Simulation summary

1. rock-salt indium(II) selenide: r2SCAN net magnetic moment 0.00 μB per atom
2. InMn (P4/mmm): r2SCAN net magnetic moment 0.00 μB per atom
3. lithium monosilicide (Fd-3m): r2SCAN net magnetic moment 0.00 μB per atom
4. Ga₂Ge₂S₇ (Imm2): r2SCAN+rVV10 net magnetic moment 0.00 μB per atom